According to PET-MAD-S 1.6 (machine-learned potential), ZnTaN2 (zinc tantalum nitride) in I41/amd has a GH of 142.7 GPa, a VRH-averaged elastic modulus E of 365.2 GPa, a second-order elastic constant C11 of 582.0 GPa, a second-order elastic constant C12 of 254.1 GPa, a second-order elastic constant C13 of 129.5 GPa and a second-order elastic constant C33 of 387.3 GPa.
According to MACE-MPA-0 (machine-learned potential), V2Al3Zn3 intermetallic in C222 has a GH of 49.66 GPa, a VRH-averaged elastic modulus E of 130.0 GPa, a highest Gamma-point phonon wavenumber of the calculated cell of 319.4 cm^-1, an isotropic Poisson ratio (VRH) of 0.309, a polycrystalline longitudinal elastic wave velocity vl of 5.704 km s⁻¹ and a polycrystalline shear wave velocity of 2.997 km s⁻¹.
At the GGA-PBEsol level, LiPbCl3 (lithium lead chloride) in Pm shows a GH of 5.74 GPa, a VRH-averaged elastic modulus E of 14.93 GPa, an isotropic Poisson ratio (VRH) of 0.300, a polycrystalline longitudinal elastic wave velocity vl of 2.322 km s⁻¹ and a polycrystalline shear wave velocity of 1.241 km s⁻¹.
According to GGA-PBEsol, MgTaIrZn intermetallic in F-43m has a GH of 62.63 GPa, a VRH-averaged elastic modulus E of 168.2 GPa, a second-order elastic constant C11 of 213.6 GPa, a second-order elastic constant C12 of 160.2 GPa, a second-order elastic constant C44 of 109.5 GPa and an isotropic Poisson ratio (VRH) of 0.343.
According to PET-OMAD-S (machine-learned potential), BaCaMg intermetallic in P4/nmm has a GH of 8.93 GPa, a VRH-averaged elastic modulus E of 22.22 GPa, a second-order elastic constant C11 of 23.00 GPa, a second-order elastic constant C12 of 9.57 GPa, a second-order elastic constant C13 of 11.84 GPa and a second-order elastic constant C33 of 18.11 GPa.
At the GGA-PBEsol level, GaSb2BP4 in Pm shows a GH of 25.75 GPa, a VRH-averaged elastic modulus E of 63.74 GPa, an isotropic Poisson ratio (VRH) of 0.238, a polycrystalline longitudinal elastic wave velocity vl of 4.120 km s⁻¹ and a polycrystalline shear wave velocity of 2.416 km s⁻¹.
At the r²SCAN level, RhAs2 in P21/c shows a GH of 91.86 GPa, a VRH-averaged elastic modulus E of 228.2 GPa, an isotropic Poisson ratio (VRH) of 0.242, a polycrystalline longitudinal elastic wave velocity vl of 5.807 km s⁻¹ and a polycrystalline shear wave velocity of 3.387 km s⁻¹.
According to PET-OMAD-S (machine-learned potential), chalcopyrite MgSnAs2 in I-42d has a GH of 20.43 GPa, a VRH-averaged elastic modulus E of 53.79 GPa, a second-order elastic constant C11 of 65.90 GPa, a second-order elastic constant C12 of 40.12 GPa, a second-order elastic constant C13 of 40.43 GPa and a second-order elastic constant C33 of 65.83 GPa.
According to MACE-MPA-0 (machine-learned potential), Bi3AlO (bismuth aluminum oxide) in Pm-3m has a GH of 9.04 GPa, a VRH-averaged elastic modulus E of 26.06 GPa, a second-order elastic constant C11 of 99.47 GPa, a second-order elastic constant C12 of 60.43 GPa, a second-order elastic constant C44 of 5.09 GPa and an isotropic Poisson ratio (VRH) of 0.441.
At the PET-OMat-S (machine-learned potential) level, TiCu2Al3 in P4/mmm shows a GH of 46.39 GPa, a VRH-averaged elastic modulus E of 123.1 GPa, a second-order elastic constant C11 of 164.8 GPa, a second-order elastic constant C12 of 82.93 GPa, a second-order elastic constant C13 of 110.0 GPa and a second-order elastic constant C33 of 131.8 GPa.
At the MACE-MPA-0 (machine-learned potential) level, Sc3C in R-3m shows a GH of 31.71 GPa, a VRH-averaged elastic modulus E of 81.07 GPa, a second-order elastic constant C11 of 155.8 GPa, a second-order elastic constant C12 of 45.02 GPa, a second-order elastic constant C13 of 26.07 GPa and a second-order elastic constant C33 of 78.88 GPa.
According to r²SCAN, MgGeP2 in I-42d has a GH of 35.73 GPa, a VRH-averaged elastic modulus E of 92.04 GPa, a second-order elastic constant C11 of 113.7 GPa, a second-order elastic constant C12 of 51.40 GPa, a second-order elastic constant C13 of 58.96 GPa and a second-order elastic constant C33 of 88.01 GPa.